We ran HSE06 on the Cl_Se substitution with a neighbouring V_Se on the far side of free-standing 1L 2H-WSe2 (remark: not checked against measurements) and found that its pairing energy (neutral defects, energy released on pairing) is 0.74 eV. We ran HSE06 on Sn on Mo's site beside a vacancy of S in free-standing monolayer 2H-MoS2 (remark: not checked against measurements) and found that its pairing energy (neutral defects, energy released on pairing) is 1.19 eV.